Calculated properties

crystal & system & method & remark & result \\
\hline
clean Ru(0001) & tricarbonyl(trimethylenemethane)ruthenium adsorbed on a full inhibitor layer of (tert-butyl)(dimethylamino)dimethylsilane (bound by SiMe2(tBu)(NMe2) → SiC8H20N* + ½ H2; 1.9 per nm²), 1.57 nm² cell, gas at 10 Pa & transition-state theory on r2SCAN+rVV10 & not checked against measurements; it binds more strongly between the inhibitors; with estimated vibrations & log10 θeq of the intact molecule at 250 °C, neglecting reactions -8.4 \\
pristine (100) surface of TiN & Mo(CO)6 adsorbed on a full inhibitor layer of 1-octanethiol (bound by OctSH → C8H17S* + ½ H2; 5.6 per nm²), less one molecule per cell,, 1.78 nm² cell, gas at 10 Pa & transition-state theory on optB88-vdW//r2SCAN+rVV10 & not checked against measurements; its electronic state is in doubt; the reference layer relaxed to a lower form; with estimated vibrations & log10 θeq of the intact molecule at 250 °C, neglecting reactions -7.1 \\
β-Si3N4(0001) with 6.0 OH and 6.0 NH per nm², carrying the product of O-H* + Ru(cymene)(chd) → O-Ru(cymene)(chd·H)* & H2 adsorbed, 1.50 nm² cell, gas at 10 Pa & transition-state theory on optB88-vdW//r2SCAN+rVV10 & not checked against measurements; the slab has a lower form & log10 θeq of the intact molecule at 250 °C, neglecting reactions -7.6 \\
a-HfO₂ with a surface OH coverage of 6.7 per nm² & HfCl4 adsorbed on a full inhibitor layer of methanethiol (bound by MeSH + OH* → CH3S* + H2O; 3.3 per nm²), 1.19 nm² cell, gas at 10 Pa & transition-state theory on rev-vdW-DF2//r2SCAN+rVV10 & not checked against measurements; one patch of a glass that a learned potential made; with estimated vibrations & log10 θeq of the intact molecule at 250 °C, neglecting reactions -2.1 \\
bare Cu(111) & bis(diethylamino)silane adsorbed on a full inhibitor layer of aniline (bound by aniline → C6H6N* + ½ H2; 5.4 per nm²), less one molecule per cell,, 1.48 nm² cell, gas at 10 Pa & transition-state theory on r2SCAN+rVV10 & not checked against measurements; with estimated vibrations & log10 θeq of the intact molecule at 250 °C, neglecting reactions -10.1 \\
a-SiO₂ with a surface OH coverage of 4.1 per nm² & GaCl3 adsorbed on a full inhibitor layer of (dimethylamino)trimethylsilane (bound by SiMe3(NMe2) + H* → SiC3H9* + C2H7N; 2.8 per nm²), 1.45 nm² cell, gas at 10 Pa & transition-state theory on ωB97M-V//r2SCAN+rVV10 & not checked against measurements; one patch of a glass that a learned potential made; the slab has a lower form; with estimated vibrations & log10 θeq of the intact molecule at 250 °C, neglecting reactions -7.1 \\
clean W(110) & Mo(C6H6)2 adsorbed on a full inhibitor layer of aniline (bound by aniline → C6H6N* + ½ H2; 2.7 per nm²), 1.48 nm² cell, gas at 10 Pa & transition-state theory on optB88-vdW//r2SCAN+rVV10 & not checked against measurements; a structure isn't fully relaxed; with estimated vibrations & log10 θeq of the intact molecule at 250 °C, neglecting reactions -4.8 \\
(110) face of molybdenum with a half monolayer of atomic oxygen adsorbed in threefold hollow positions (2×1 periodicity) & MoO2Cl2 adsorbed on a full inhibitor layer of aniline (bound by aniline → C6H6N* + ½ H2; 3.9 per nm²), less one molecule per cell,, 1.82 nm² cell, gas at 10 Pa & transition-state theory on rev-vdW-DF2//r2SCAN+rVV10 & not checked against measurements; with estimated vibrations & log10 θeq of the intact molecule at 400 °C, neglecting reactions -2.2 \\
clean CoSi₂(111) surface with Si-Co-Si trilayer termination & tricarbonyl(trimethylenemethane)ruthenium adsorbed on a full inhibitor layer of aniline (bound by aniline → C6H6N* + H*; 3.6 per nm²), 1.10 nm² cell, gas at 10 Pa & transition-state theory on optB88-vdW//r2SCAN+rVV10 & not checked against measurements; with estimated vibrations & log10 θeq of the intact molecule at 250 °C, neglecting reactions -7.0 \\
a-MoO₃ surface (4.1 OH nm⁻²) representing the native oxide of molybdenum & tetrakis(dimethylamido)hafnium adsorbed on a full inhibitor layer of bis(dimethylamino)dimethylsilane (bound by SiMe2(NMe2)2 + H* → SiC4H12N* + C2H7N; 2.0 per nm²), 1.46 nm² cell, gas at 10 Pa & transition-state theory on rev-vdW-DF2//r2SCAN+rVV10 & not checked against measurements; one patch of a glass that a learned potential made; with estimated vibrations & log10 θeq of the intact molecule at 250 °C, neglecting reactions -8.7 \\
a-Al₂O₃ with a surface OH coverage of 7.2 per nm² & WCl5 adsorbed on a full inhibitor layer of bis(dimethylamino)dimethylsilane (bound by SiMe2(NMe2)2 + H* → SiC4H12N* + C2H7N; 1.8 per nm²), 1.11 nm² cell, gas at 10 Pa & transition-state theory on r2SCAN+rVV10 & not checked against measurements; it binds more strongly between the inhibitors; one patch of a glass that a learned potential made; rates may be too high at low temperature; the slab has a lower form; with estimated vibrations & log10 θeq of the intact molecule at 400 °C, neglecting reactions -7.7 \\